Calculated properties

We ran DD-r2SCAN + one-dimensional multiphonon theory with HSE06 coupling on N at the O position (NO) in monoclinic ZrO₂ (No. 14) (on the O site with 3 Zr neighbours at a mean 2.09 Å, net spin 0 μB at charge +3 and 1 μB at charge +2, in a metastable form at charge +2) (remark: one charge is never the lowest (negative U); the spin is unsure; a lower electronic state was found; the carrier changes its orbital on the way; one vibration describes it poorly; from an extrapolated curve; near or past the s-wave limit, so it only shows fast capture; such values missed their lab check badly, and real capture can be far faster) and found that its σn (direct multiphonon, 300 K, q = +3) is 7e-13 cm². When C at the O position (CO) in o-HfO₂ (No. 29) (on the O site with 4 Hf neighbours at a mean 2.18 Å, net spin 1 μB at charge +3 and 0 μB at charge +2) is calculated with HISS + one-dimensional multiphonon theory with HSE06 coupling (remark: it has rearranged away from the named sites; other routes probably dominate; such values missed their lab check badly, and real capture can be far faster), the σn (direct multiphonon, 300 K, q = +3) is 4.4e-23 cm². When Mg on Si's site next to P on C's site in 4H-SiC (P63mc) (on the quasi-cubic site of C and the quasi-cubic site of Si, net spin 1 μB at charge 0 and 0 μB at charge -1) is calculated with DD-r2SCAN + one-dimensional multiphonon theory with HSE06 coupling (remark: from an extrapolated curve; such values missed their lab check badly, and real capture can be far faster), the direct multiphonon hole capture cross-section at room temperature, charge state -1 is 3.5e-15 cm². We ran HISS + one-dimensional multiphonon theory with HSE06 coupling on a Ga–In defect pair (GaGe–InGe) in alpha-Ge (net spin 0 μB at charge 0 and 1 μB at charge -1) (remark: the pair isn't bound at some charges; from an extrapolated curve; other routes probably dominate; such values missed their lab check badly, and real capture can be far faster) and found that its σn (direct multiphonon, 300 K, q = 0) is 5.2e-19 cm². We ran DD-r2SCAN + one-dimensional multiphonon theory with HSE06 coupling on a Si–vacancy defect pair (SiGa–VGa) in hexagonal GaN (net spin 1 μB at charge -1 and 0 μB at charge -2) (remark: such values missed their lab check badly, and real capture can be far faster) and found that its σn (direct multiphonon, 300 K, q = -1) is 3.5e-21 cm². When Pt on Al's site in wurtzite AlN (P63mc) (net spin 3 μB at charge 0 and 2 μB at charge -1) is calculated with r2SCAN + one-dimensional multiphonon theory with HSE06 coupling (remark: from an extrapolated curve; other routes probably dominate; such values missed their lab check badly, and real capture can be far faster), the σn (direct multiphonon, 300 K, q = 0) is 1.3e-24 cm². When interstitial Mo in α-Al2O3 (R-3c) (net spin 1 μB at charge +1 and 0 μB at charge 0) is calculated with r2SCAN + one-dimensional multiphonon theory with HSE06 coupling (remark: other routes probably dominate; depends on where the coupling is taken; such values missed their lab check badly, and real capture can be far faster), the σn (direct multiphonon, 300 K, q = +1) is 5.5e-17 cm². When a Rh interstitial defect (Rhᵢ) in zinc-blende GaAs (net spin 2 μB at charge +1 and 1 μB at charge 0) is calculated with HSE06 + one-dimensional multiphonon theory (remark: from an extrapolated curve; other routes probably dominate; such values missed their lab check badly, and real capture can be far faster), the direct multiphonon hole capture cross-section at room temperature, charge state 0 is 2.6e-19 cm², the direct multiphonon hole capture cross-section at 150 K, charge state 0 is 4.9e-22 cm², the direct multiphonon hole capture cross-section at 450 K, charge state 0 is 6.3e-18 cm², the direct multiphonon hole capture coefficient at room temperature for the defect in charge state 0 is 4e-12 cm³/s and the Ea of the hole-capture cross-section σp(T) around 300 K (initial charge state q = 0) is 0.22 eV. When interstitial N in HfZrO4 (Pc) (net spin 0 μB at charge +5 and 1 μB at charge +4, in a metastable form at charge +4) is calculated with r2SCAN + one-dimensional multiphonon theory with HSE06 coupling (remark: a lower electronic state was found; one charge is never the lowest (negative U); an unsure charge correction; one vibration describes it poorly; one charge would lose its carrier to a band; a lower structure may be missing; from an extrapolated curve; other routes probably dominate; near or past the s-wave limit, so it only shows fast capture; such values missed their lab check badly, and real capture can be far faster), the σn (direct multiphonon, 300 K, q = +5) is 3.2e-14 cm². We ran HSE06 + one-dimensional multiphonon theory on a C–vacancy defect pair (CO–VO) in monoclinic Ga₂O₃ (on the O site with 3 Ga neighbours at a mean 1.91 Å and the O site with 4 Ga neighbours at a mean 2.01 Å, net spin 1 μB at charge +1 and 0 μB at charge 0, in a metastable form at charge 0) (remark: one charge is never the lowest (negative U); the host also self-traps holes; such values missed their lab check badly, and real capture can be far faster) and found that its direct multiphonon hole capture cross-section at room temperature, charge state 0 is 8e-24 cm², its direct multiphonon hole capture cross-section at 450 K, charge state 0 is 3.6e-22 cm², its direct multiphonon hole capture coefficient at room temperature for the defect in charge state 0 is 4.8e-17 cm³/s and its Ea of the hole-capture cross-section σp(T) around 300 K (initial charge state q = 0) is 0.23 eV. We ran HSE06 + one-dimensional multiphonon theory on a Mg–Ti defect pair (MgSi–TiSi) in beta-Si₃N₄ (net spin 1 μB at charge -1 and 0 μB at charge -2) (remark: from an extrapolated curve; near or past the s-wave limit, so it only shows fast capture; such values missed their lab check badly, and real capture can be far faster) and found that its direct multiphonon hole capture cross-section at room temperature, charge state -2 is 8.6e-14 cm², its direct multiphonon hole capture cross-section at 150 K, charge state -2 is 1.6e-13 cm², its direct multiphonon hole capture cross-section at 450 K, charge state -2 is 6.7e-14 cm², its direct multiphonon hole capture coefficient at room temperature for the defect in charge state -2 is 1e-06 cm³/s and its Ea of the hole-capture cross-section σp(T) around 300 K (initial charge state q = -2) is -0.02 eV. When a Bi–Si defect pair (Bi_Si–Siᵢ) in c-Si (net spin 1 μB at charge 0 and 0 μB at charge -1) is calculated with DD-r2SCAN + one-dimensional multiphonon theory with HSE06 coupling (remark: it has rearranged away from the named sites; other routes probably dominate; such values missed their lab check badly, and real capture can be far faster), the σn (direct multiphonon, 300 K, q = 0) is 2.1e-18 cm². We ran HISS + one-dimensional multiphonon theory with HSE06 coupling on a Sn–vacancy defect pair (SnIn–VZn) in InGaZnO₄ (No. 10) (with its cations ordered, on the In site with 6 O neighbours at a mean 2.19 Å, net spin 1 μB at charge 0 and 0 μB at charge -1) (remark: one charge is never the lowest (negative U); near or past the s-wave limit, so it only shows fast capture; such values missed their lab check badly, and real capture can be far faster) and found that its direct multiphonon hole capture cross-section at room temperature, charge state -1 is 8.1e-14 cm².